DFT results

Mo₆Nb₅Ta(001) slab (Immm), film 20.3 angstroms in thickness by r2SCAN → density of states within about 0.2 eV of the Fermi energy 0.722 states/eV per atom
L10 NiCo(110) slab (P4/mmm), film 5.1 angstroms in thickness by PBEsol+SOC → density of states within about 0.2 eV of the Fermi energy 1.582 states/eV per atom, maximum spin magnetic moment on a single atom 1.886 μ_B, highest atom-resolved orbital moment mL in absolute value 0.140 μ_B
WMo3ReS10 (Cm), sheet, 2 layers by BEEF-vdW → density of states within about 0.2 eV of the Fermi energy 0.372 states/eV per atom
AlCuRu₄Mo₂(112̄0) slab (R3̄m), film 6.4 angstroms in thickness by PBEsol → density of states within about 0.2 eV of the Fermi energy 0.870 states/eV per atom
Ir₄TiSc₃(110) slab (P4/mmm), film 8.7 angstroms in thickness by HSE06 → density of states within about 0.2 eV of the Fermi energy 0.469 states/eV per atom
nickel monoaluminide(112̄0) slab (P3m1), film 4.1 angstroms in thickness by LDA → density of states within about 0.2 eV of the Fermi energy 0.910 states/eV per atom
Sn₄Au₃, (100) slab, ~8 Å thick, indexed on the ordered crystal's axes, outermost Sn replaced by Bi by HSE06 → density of states within about 0.2 eV of the Fermi energy 0.416 states/eV per atom
PdMoHf₄(101) slab (P4/mmm), film 9.4 angstroms in thickness by HSE06 → density of states within about 0.2 eV of the Fermi energy 0.876 states/eV per atom
Pd₃Mo₂, (001) slab, approximately 10 Å thick, {100} in cubic notation, with silver replacing the outermost palladium by PBEsol → density of states within about 0.2 eV of the Fermi energy 1.016 states/eV per atom
HfAuCuIn (F-43m), (110) surface, 4.6 Å film by PBEsol → density of states within about 0.2 eV of the Fermi energy 0.686 states/eV per atom
PdTi(010) slab (P2₁/m), film 9.0 angstroms in thickness by HSE06 → density of states within about 0.2 eV of the Fermi energy 0.826 states/eV per atom
tungsten diarsenide(010) slab (Cmc2₁), film 11.7 angstroms in thickness by MS-B86bl → density of states within about 0.2 eV of the Fermi energy 0.411 states/eV per atom
Co₂HfP₂(101̄1) slab (P3̄m1), film 13.9 angstroms in thickness by PBEsol → density of states within about 0.2 eV of the Fermi energy 0.881 states/eV per atom
NbScGe, (001) slab, ~7 Å thick, indexed on the ordered crystal's axes by WC → density of states within about 0.2 eV of the Fermi energy 0.933 states/eV per atom
Pd2Au2Ag3 (C2/m) by SCAN+rVV10 → density of states within about 0.2 eV of the Fermi energy 0.299 states/eV per atom
FeCr2S4 (C2/m), (010) surface, 7.8 Å film by SCAN+rVV10 → density of states within about 0.2 eV of the Fermi energy 0.331 states/eV per atom, spin polarisation of the electronic states near the Fermi level 18.80 %, maximum spin magnetic moment on a single atom 2.675 μ_B
VZr₂Hf₂N₅ (C2/m) by PBEsol → density of states within about 0.2 eV of the Fermi energy 0.374 states/eV per atom, spin polarisation of the electronic states near the Fermi level -6.55 %, modulus of rigidity (Hill average) 156.8 GPa, Young's modulus (Voigt–Reuss–Hill average) 393.1 GPa, maximum spin magnetic moment on a single atom 0.580 μ_B, ν (Hill average) 0.253
MoCr (Pm-3m), (110) surface, 12.7 Å film by r2SCAN → density of states within about 0.2 eV of the Fermi energy 0.795 states/eV per atom
Au₂PdHf (Pmmn) by MS0 → density of states within about 0.2 eV of the Fermi energy 0.396 states/eV per atom
BaSr2RhO5 (Immm), (100) surface, 5.7 Å film by r2SCAN → density of states within about 0.2 eV of the Fermi energy 0.255 states/eV per atom, spin polarisation of the electronic states near the Fermi level -82.52 %, maximum spin magnetic moment on a single atom 1.283 μ_B
MoTi₃C₄(010) slab (C2/m), film 7.6 angstroms in thickness by PBEsol → density of states within about 0.2 eV of the Fermi energy 0.367 states/eV per atom
Cu₄Rh₃(110) slab (I4/mmm), film 9.4 angstroms in thickness by r2SCAN+SOC → density of states within about 0.2 eV of the Fermi energy 1.226 states/eV per atom
Ir3Rh, (111) film, about 9 Å thick, with Zr for the outermost Rh by r2SCAN (remark: doubtful) → density of states within about 0.2 eV of the Fermi energy 0.836 states/eV per atom
InAg₅Au₆(001) slab (Immm), film 12.2 angstroms in thickness by r2SCAN (remark: doubtful) → density of states within about 0.2 eV of the Fermi energy 0.327 states/eV per atom
Ga₂CuAuLa(110) slab (P4/nmm), film 8.7 angstroms in thickness by LDA (remark: doubtful) → density of states within about 0.2 eV of the Fermi energy 0.550 states/eV per atom
SnGaMn, (001) slab, ~12 Å thick, outermost Sn replaced by In by PBEsol → density of states within about 0.2 eV of the Fermi energy 0.761 states/eV per atom, spin polarisation of the electronic states near the Fermi level 12.33 %, maximum spin magnetic moment on a single atom 2.557 μ_B
hcp ruthenium(101̄1) slab, film 4.1 angstroms in thickness by PBEsol → density of states within about 0.2 eV of the Fermi energy 1.123 states/eV per atom
AlGa₂Sr₂(010) slab (C2/m), film 6.9 angstroms in thickness by r2SCAN → density of states within about 0.2 eV of the Fermi energy 0.511 states/eV per atom
CuSc₂S, (110) slab, ~10 Å thick, indexed on the ordered crystal's axes, outermost Sc replaced by Al by HSE06 → density of states within about 0.2 eV of the Fermi energy 0.450 states/eV per atom
Ga₄CuRh₃(100) slab (I4/mmm), film 10.1 angstroms in thickness by r2SCAN → density of states within about 0.2 eV of the Fermi energy 0.471 states/eV per atom
Al₄PtIr₃(110) slab (P4/mmm), film 6.2 angstroms in thickness by MS-PBEl → density of states within about 0.2 eV of the Fermi energy 0.627 states/eV per atom
In₅AuPd₆(001) slab (Immm), film 20.5 angstroms in thickness by r2SCAN → density of states within about 0.2 eV of the Fermi energy 0.383 states/eV per atom